Simulation summary

We ran HSE06 + transition-state theory with r2SCAN prefactors on oxygen vacancy in amorphous In–Ga–Zn–O (In:Ga:Zn = 1:2:1) (mean over sites) (remark: a learned potential made the glass; not checked against measurements) and found that its base-10 logarithm of the transition-state-theory rate (per second) for the lowest-barrier vacancy hop, q = +2, 100 °C is 5.2, its base-10 logarithm of the transition-state-theory rate (per second) for the lowest-barrier vacancy hop, q = +2, 250 °C is 7.3 and its base-10 logarithm of the transition-state-theory rate (per second) for the lowest-barrier vacancy hop, q = +2, 400 °C is 8.6.

We ran HSE06 + Boltzmann transport with a constant relaxation time on Ir3Sn7 [Im-3m] (r2SCAN structure) (remark: the same calculation in r2SCAN missed its lab check on Hall coefficients for a constant mean free path; its Fermi surface is small, so slight doping could change this greatly) and found that its ordinary Hall coefficient R0 in the weak-field limit at 295 K (negative for electron-like carriers) is 441 ×10⁻¹⁰ m³/C.

When an ordered monolayer of the carboxylic acid C12H24O2 (R-COOH → RCOO* + ½ H2, R = undecyl) on pristine (100) facet of Cu (4.51 molecules per nm², 2 per cell) is calculated with r2SCAN+rVV10 on rev-vdW-DF2 geometries (remark: this kind of calculation missed its lab check; such changes were mostly too negative), the work function change upon coating is -0.79 eV.

When a surface W atom (bonded to 10 W, and to 3 C of the adsorbate; 0.1 Å above the adsorbate-free surface's top heavy atom) beside reacted hexafluorobutadiene (split into 3 × F (on W) and C4F3 (on W)) on pristine tungsten (110) substrate (coverage 0.88 per nm²) is calculated with PBEsol ΔSCF on r2SCAN+rVV10 geometries (remark: its lab check passed, but had no case like this; other products may be lower), the BE(W 4f7/2) relative to the Fermi edge with single-line experimental calibration is 31.40 eV and the W 4f7/2 BE shift from the substrate signal is 0.01 eV.

We ran LC-ωPBE-D3(BJ)/SMD//B3LYP-D4 on the aqueous cleavage of the Hf-O bond of Hf(OH)2F-OHf(OH)3 (a cluster model of HfO2) by H3PO4 (3 further explicit waters, etchant at 1 mol/L, a path on which the metal first binds the new group) (remark: this method missed its lab check; the metal has fewer neighbors than in many solids, so may react far more easily than its film; the metal may hold too few waters; ωB97M-V's barriers on metals are below measured ones; forms with a further bridge, which can be much lower, were left out) and found that its Gibbs energy of activation at 25 °C taken as the largest increase from the reactants or any preceding minimum is 72.5 kJ/mol and its log10 of the reaction rate per bond in 1/s from the Eyring equation at 25 °C with 1 M etchant is 0.1.

When an O atom (bonded to 1 In and 3 Zn; 2.99 Å from the defect) at an O vacancy (charge +2; the missing O was bonded to 1 In and 3 Zn; nearest metals Zn at 2.0 Å, Zn at 2.0 Å, Zn at 2.3 Å, In at 2.4 Å and In at 3.3 Å) in a-In–Ga–Zn–O with cation ratio In:Ga:Zn = 1:1:2 is calculated with r2SCAN meta-GGA (remark: such values missed their lab check; a learned potential made the glass; includes a lasting rearrangement of the glass; the sign means little, as η is near 1), the nuclear quadrupole coupling constant C_Q of ¹⁷O is -2.28 MHz and the asymmetry parameter η of the electric field gradient tensor is 0.97.

We ran transition-state theory on r2SCAN+rVV10 on the reaction [C11H19O2]* + MoCl5 → Cl* + [C11H19O2]MoCl4 at a full inhibitor layer of 2,2,6,6-tetramethyl-3,5-heptanedione (enol) (bound by Hthd + NH2* → C11H19O2* + NH3; 1.7 per nm²) on amorphous Si3N4 surface with 4.3 NH2 nm⁻² and 4.3 NH nm⁻² (1.16 nm² cell, gas at 10 Pa) (remark: not checked against measurements; a structure isn't fully relaxed; from a constrained structure, not a true saddle; its edge-sharing tetrahedra may be unusually reactive; its electronic state is in doubt; one patch of a glass that a learned potential made; the slab has a lower form; with estimated vibrations) and found that its log10 of the frequency factor for reaction of the adsorbed molecule in s⁻¹ at 400 °C is 10.5 and its log10 of the rate constant from the adsorbed state in s⁻¹ at 400 °C is -28.2.

When an O atom (bonded to 4 In at 2.06 to 2.54 Å) in amorphous In-Ga oxide (In:Ga = 3:1) (defect-free, quenched sample 3) is calculated with HSE06 on r2SCAN geometries (remark: such values missed their lab check; a learned potential made the glass), the nuclear quadrupole coupling constant C_Q of ¹⁷O is 2.09 MHz.

When carbon-doped germanium (Fd-3m) with a substitutional dopant concentration of 8.1×10²⁰ cm⁻³ (1.85 at.%) (periodic array of neutral dopants, at the undoped r2SCAN lattice) is calculated with r2SCAN meta-GGA, the average linear lattice strain if the cell were allowed to relax is -0.651 % and the dopant lattice expansion coefficient β = (Δa/a)/N is -8.04 Å3.

When one Ca atom on free-standing monolayer h-BN with an isolated B vacancy, rim-substituted by 3 O atoms (at the transition state for passing through) is calculated with r2SCAN+rVV10, the structural deformation energy of the sheet is 7.83 eV.

We ran HSE06 hybrid DFT on nonstoichiometric wurtzite-type Zn0.67Mg0.33O in which 6.25% of the oxygen positions are left empty and uncompensated (stress-free, one quasi-random Zn32Mg16O45 cell) (remark: the same calculation in r2SCAN+rVV10 missed its lab check) and found that its basal-plane high-frequency permittivity ε∞,11, 3 ∥ c is 3.68 and its ε∞ parallel to c is 3.78.

We ran DFT-LDA on hexagonal wurtzite AlN containing boron on 8.33% of cation sites, arranged as whole columns along [0001] (stress-free, Al44B4N48 cell, uniform polarization reversal through the layered hexagonal structure) (remark: the same calculation in r2SCAN+rVV10 missed its lab check; real films switch at far lower fields) and found that its intrinsic coercive field for forward switching, from the steepest slope of the energy path is 33.9 MV/cm and its backward-switching intrinsic Ec, from the steepest gradient of the energy–polarization path is 33.8 MV/cm.

When RuCpEt(CO)2 adsorbed on Co(0001), with a full layer of H in fcc hollows (coverage 1.19 per nm², intact) is calculated with r2SCAN+rVV10, the surface deformation energy is 0.00 eV, the ΔE_def of the adsorbate is 0.02 eV, the adsorbate-surface interaction energy E_int at the adsorbed geometry is -0.66 eV and the nonlocal dispersion contribution to the adsorption energy is -0.56 eV.

We ran transition-state theory on rev-vdW-DF2//r2SCAN+rVV10 on the reaction O-H* + Hf(MeCp)2Me(OMe) → O-Hf(MeCp)2(OMe)* + CH4 (Hf(MeCp)2Me(OMe) = methoxo(methyl)bis(methylcyclopentadienyl)hafnium) at a full inhibitor layer of butylphosphonic acid (bound by BuPO3H2 + OH* → PC4H10O3* + H2O; 3.3 per nm²) on amorphous HfO2 with 6.7 OH per 100 Å² of surface (1.19 nm² cell, gas at 10 Pa) (remark: not checked against measurements; a spectator ligand has slipped on or left its metal; an unconfirmed saddle; one patch of a glass that a learned potential made; the separated products may be too high; with estimated vibrations) and found that its log10 of net reaction events per site per second at 150 °C, disregarding competing reactions is -26.3, its log10 of net reaction events per site per second at 250 °C, disregarding competing reactions is -22.2 and its log10 of net reaction events per site per second at 350 °C, disregarding competing reactions is -19.4.

When the decomposition of surface-bound MoOF3 to surface-bound MoOF2 and fluorine adatom on Mo(111) is calculated with rev-vdW-DF2 (remark: this method missed its lab check; no saddle was found on the path; the top lies below the separated reactants or products), the energy barrier of the proposed pathway from the adsorbed reactant is -0.01 eV.

When polar o-ZrO2 with 6.25% of the cations replaced by Al and 1.56% of the O sites left vacant as compensation (stress-free, one quasi-random Zr30Al2O63 cell, single domain, axis 1 the long one and 3 along the polarization as counted from fluorite) is calculated with GGA-PBEsol (remark: not checked against measurements), the stiffness tensor element c11 is 307 GPa, the stiffness tensor element c22 is 366 GPa, the stiffness tensor element c33 is 374 GPa, the stiffness tensor element c23 is 127 GPa, the stiffness tensor element c13 is 97 GPa and the stiffness tensor element c12 is 124 GPa.